DFT results

At the r²SCAN+rVV10 shifted to the HSE06 gap level, SmBr3 in Cmcm shows a refractive index at long wavelengths of 2.07, an electronic permittivity of 4.28, a refractive index at 589 nm of 2.13, a birefringence at long wavelengths of 0.100, a birefringence at 589 nm of 0.112 and a Abbe number of 25.
According to DFT (r2SCAN), Rb2Be3Se4 (rubidium beryllium selenide) in Ibam has a hole mass (along a) of 0.98 m_e, a hole mass (along b) of 1.3 m_e and a hole mass (along c) of 8.1 m_e.
According to DFT (r2SCAN), CeRhSi3 (cerium rhodium silicide) in I4mm has an interband ε2 (0.5 eV) of 61, an interband ε2 (0.75 eV) of 41, an interband ε2 (1 eV) of 31, an interband ε2 (1.25 eV) of 34, an interband ε2 (1.5 eV) of 30 and an interband ε2 (2 eV) of 24.
At the r²SCAN+rVV10 level, rucklidgeite (PbBi2Te4) shows an electron density of states mass of 0.23 m_e, an effective density of conduction states at 300 K of 2.7e+18 per cm³, a distance to the next conduction band of 0.24 eV, a hole mass of 0.26 m_e, a hole density of states mass of 0.29 m_e and an effective density of valence states at 300 K of 3.9e+18 per cm³.
According to r²SCAN+rVV10, Y3BiSb2 (yttrium bismuth antimonide) in Immm (remark: metallic, and in good metals electrons carry most of the heat) has a bulk over shear modulus of 1.61, a longitudinal sound speed of 4.20 km/s, a transverse sound speed of 2.45 km/s, a mean sound speed of 2.71 km/s, a Debye temperature of 260 K and a minimum lattice thermal conductivity of 0.52 W/(m K).
At the DFT (r2SCAN) level, Cr2GeC MAX phase shows a states at the Fermi level per eV per atom of its element (Cr 3d) of 1.10, a states at the Fermi level per eV per atom of its element (Ge 4s) of 0.039, a states at the Fermi level per eV per atom of its element (Ge 4p) of 0.43 and a states at the Fermi level per eV per atom of its element (C 2p) of 0.10.
At the r²SCAN+rVV10 level, KYHgSe3 (potassium yttrium mercury selenide) in Cmcm shows a nearest neighbours (Hg–Se) of 2.59 Å, a nearest neighbours (Y–Se) of 2.90 Å and a nearest neighbours (K–Se) of 3.30 Å.
At the DFT (r2SCAN) level, Ti5Ni4Ru intermetallic in P4/mmm shows a plasma frequency of 4.47 eV, a rms Fermi velocity of 3.10 ×10⁵ m/s, a resistivity times mean free path of 8.00 ×10⁻¹⁶ Ω m², a lowest plasma frequency of 3.40 eV, a highest plasma frequency of 4.93 eV and a resistivity times mean free path along best axis of 6.66 ×10⁻¹⁶ Ω m².